First-principles data

Compound; Space group; Case; Theory; Remark; Result
Li5MoBr8; Cmmm; -; r²SCAN+U; -; "modulus of elasticity in shear 13 GPa; Young's modulus (Y) 32 GPa"
triclinic Mn7(PO4)6; P-1; -; r²SCAN+U; -; "MFP above which phonons contribute half of κ_L at 300 K from the Boltzmann transport equation with r²SCAN+U 1.8 nm; r2SCAN+U BTE 4ph share of heat-carrying phonon scattering at T = 300 K 15.0 %"
Mg2TeSe; R3m; -; AMSET without the carriers' screening of phonons (r²SCAN's bands fitted to HSE06's, with spin-orbit coupling); -; "AMSET electron drift mobility at T = 600 K 63 cm²/Vs; peak n-type thermoelectric power factor S²σ at 600 K from AMSET 3.3 μW/(cm K²); AMSET-predicted Seebeck coefficient α at 600 K for 10¹⁹ cm⁻³ electron doping -198 μV/K; maximum n-type thermoelectric figure of merit at 600 K for an assumed κ_L 0.17; second-best-axis μ_n at 600 K computed with AMSET 63 cm²/Vs; intrinsic electron–polar-phonon scattering rate at 600 K 119.7 per ps"
orthorhombic BaFe2(P2O7)F2; Pmmn; -; r²SCAN+U; -; net spin moment 0.00 μ_B/atom
tetragonal TbCoGa5; P4/mmm; -; linear response in r²SCAN; -; electron-phonon coupling constant 0.28
orthorhombic Dy3Al4; Immm; -; r²SCAN, for the best-conducting or the mean polarisation; -; energy of the first plasmon for the polarisation of highest conductivity or averaged over polarisations 14.25 eV
orthorhombic La2PdSe3; Pnma; -; r²SCAN+rVV10; -; net spin moment 0.00 μ_B/atom
CaZn2F6; P-31m; (11-22) surface; DFT-r2SCAN; -; surface energy σ 0.64 J/m²
LaScPd; P4/nmm; -; DFT-r2SCAN; -; formation energy -0.61 eV/atom
tetragonal Sc3HfO; P4/mmm; -; r²SCAN+rVV10; -; V/N 18.5 Å^3/atom
cubic In3S4; Fd-3m; -; r²SCAN, with independent particles; -; "extinction coefficient k of the film at 365 nm 0.67; 365 nm refractive index (RI) of the film 2.97"
hexagonal RaGa2O4; P6_3; -; DFT-r2SCAN; -; formation energy -2.41 eV/atom
rhombohedral CaCrF6; R-3; -; r²SCAN+U; the magnetic order is undecided; "largest site-resolved magnetic moment 1.63 μB; magnetization 0.20 T; energy by which FM order is favored over the best competing order 0.0 meV per magnetic atom"
monoclinic Sn2Te5; C2/m; -; HSEsol; -; "theoretical density 6.79 g/cc; energy relative to competing phases 55 meV per atom"
monoclinic CuCdAlTe3; Cm; -; Boltzmann equation in r²SCAN; -; "κ_L,max/κ_L,min at 300 K (r2SCAN, BTE) 1.28; lowest principal lattice thermal conductivity at 300 K from the phonon Boltzmann equation with r2SCAN force constants 4.89 W/(m·K); mode-averaged phonon linewidth normalized by frequency at 300 K with the r2SCAN meta-GGA 1.5 %; mean κ_lat at T = 300 K obtained by solving the phonon Boltzmann equation with r2SCAN force constants 5.42 W/(m·K)"
monoclinic Tl2Ti2O7; C2/m; -; DD-r²SCANH with spin-orbit coupling; -; calculated energy gap 3.76 eV
PbGa4O8; C2/m; (20-1) surface; DFT-r2SCAN; -; surface energy σ 0.79 J/m²
Mg2CdTeSe2; Cmc21; -; AMSET without the carriers' screening of phonons (r²SCAN's bands fitted to HSE06's, with spin-orbit coupling); -; "AMSET electron drift mobility at T = 600 K 72 cm²/Vs; peak n-type thermoelectric power factor S²σ at 600 K from AMSET 3.4 μW/(cm K²); AMSET-predicted Seebeck coefficient α at 600 K for 10¹⁹ cm⁻³ electron doping -185 μV/K; maximum n-type thermoelectric figure of merit at 600 K for an assumed κ_L 0.17; second-best-axis μ_n at 600 K computed with AMSET 72 cm²/Vs; intrinsic electron–polar-phonon scattering rate at 600 K 118.4 per ps"
orthorhombic Na3VO4; Pmn2_1; -; r²SCANh, of the electrons alone, at long wavelengths; -; "birefringence δ 0.021; optical refractive index 1.578"
orthorhombic Ca3MgSe4; Cmmm; -; DFT-HSE06; -; calculated lowest direct bandgap 3.15 eV
Zn3MoN4; Pmn21; -; DFT-r2SCAN; -; calculated lowest direct bandgap 2.72 eV
ZnSc2O4; Fd-3m; -; r²SCANh; -; V/N 11.8 Å^3/atom
orthorhombic BaCaMgBi2; Cmc2_1; -; r²SCAN+rVV10; -; max. principal κ_L (300 K, BTE, r2SCAN) 2.54 W/(m·K)
antiperovskite Nd3PbN(210) surface; Pm-3m; -; DFT-r2SCAN; -; surface energy σ 1.04 J/m²
rhombohedral Y2ZnTe; R-3m; spin-orbit: if heavy; Ziman's formula (on r²SCAN's electron-phonon coupling, with PBEsol's spin-orbit correction); -; temperature coefficient of the phonon-limited resistivity at 300 K (r2SCAN, with any spin-orbit correction) 0.348 % per K
trigonal MgGa2S4; P-3m1; -; r²SCAN+rVV10; -; incompressibility 43 GPa
cubic La3GdO; Pm-3m; -; DFT-r2SCAN; -; "phonon mean free path at which the normalized cumulative κ_L reaches 0.5 (BTE with r2SCAN, T = 300 K) 28.9 nm; fractional four-phonon contribution to the inverse lifetime of heat-carrying phonons at 300 K from Boltzmann transport theory at the r2SCAN level 18.0 %"
triclinic CaSb3(100) surface; P-1; -; DFT-r2SCAN; -; ionization energy 3.75 eV
tetragonal Cd2GeSiP4(100) surface; I-4; -; DFT-r2SCAN; -; surface energy σ 0.94 J/m²
orthorhombic YPS; Pnma; -; DFT-HSE06; -; "κ_lat (a axis, 300 K, HSE06 BTE) 7.45 W/(m·K); phononic thermal conductivity κ_ph parallel to the crystallographic b axis at 300 K from the BTE at the HSE06 level 9.38 W/(m·K); lattice part of the thermal conductivity parallel to c at 300 K (Boltzmann transport theory, HSE06 hybrid DFT) 3.88 W/(m·K); Λ_50 at 300 K (phonon BTE, HSE06) 26.7 nm; mean phonon thermal conductivity κ_ph at 300 K for isotopically pure material (Boltzmann transport, HSE06) 6.94 W/(m·K); Γ_4ph/Γ_total of heat-carrying modes (300 K, BTE, HSE06) 4.6 %"
Nd2IrAg; P21/m; -; DFT-PBEsol; 4f moments left out; net spin moment 0.00 μ_B/atom
rhombohedral Mg2InTaO6; R3; -; r²SCAN+rVV10; -; incompressibility 173 GPa